- Pm-3m NbO(100) on P63/mmc V2AlC(0001): r2SCAN+rVV10 work of separation 4.46 J/m², shortest distance across 2.23 Å, contact potential -1.83 eV
- zircon-type NbBO₄(100) covered by hexagonal NbN(101̄1): r2SCAN+rVV10 (remark: this method failed a lab check: work of separation) work of separation 2.72 J/m²